{"compound": "wurtzite AlN", "system": "pair made of Al-site Mg and Al-site Zr, most stable geometry for each charge state", "method": "HSE", "remark": "its two charges lie on unlike sites or axes; not checked against measurements", "ε(+1/0) − E_VBM at ΔV/V = -1.5% (hydrostatic) [eV]": 0.206, "ε(+1/0) − E_VBM at ΔV/V = +1.5% (hydrostatic) [eV]": 0.244, "thermodynamic transition level ε(+1/0) relative to the valence band maximum under -2% biaxial strain in the (001) plane [eV]": 0.325, "thermodynamic transition level ε(+1/0) relative to the valence band maximum under +2% biaxial strain in the (001) plane [eV]": 0.113, "Fermi level above EV at which the stable charge state changes between +1 and 0, for the lowest-energy defect orientation at -1% strain under uniaxial stress along [100] [eV]": 0.245, "Fermi level above EV at which the stable charge state changes between +1 and 0, for the lowest-energy defect orientation at +1% strain under uniaxial stress along [100] [eV]": 0.196}
{"compound": "diamond cubic Si", "space_group": "Fd-3m", "system": "Bi on Si's site next to Pt on Si's site, in its lowest form at each charge", "method": "HSE", "remark": "the spin is unsure", "ε(+1/0) − E_VBM at ΔV/V = -1.5% (hydrostatic) [eV]": 0.531, "ε(+1/0) − E_VBM at ΔV/V = +1.5% (hydrostatic) [eV]": 0.531, "defect level (+1/0) above Ev with +2% biaxial strain in the (001) plane, in the energetically preferred orientation [eV]": 0.303, "Fermi level above EV at which the stable charge state changes between +1 and 0, for the lowest-energy defect orientation at -1% strain under uniaxial stress along [110] [eV]": 0.425}